{"formula": "the aqueous cleavage of the Al-Sb bond of Al(OH)2(H2O)-SbH2 (a cluster model of AlSb) by HF", "case": "3 further explicit waters, etchant at 1 mol/L, a path on which the metal first binds the new group", "xc": "LC-ωPBE-D3(BJ)/SMD//B3LYP-D4", "remark": "this method missed its lab check; includes the metal's uptake of water; the metal may hold too few waters", "Gibbs energy of the second intermediate relative to the separated reactants (with the bond broken and a new group other than water on the metal, 25 °C) [kJ/mol]": -42.6, "Gibbs free energy of TS3 (H transfer) relative to the separated reactants at 25 °C [kJ mol⁻¹]": -28.5}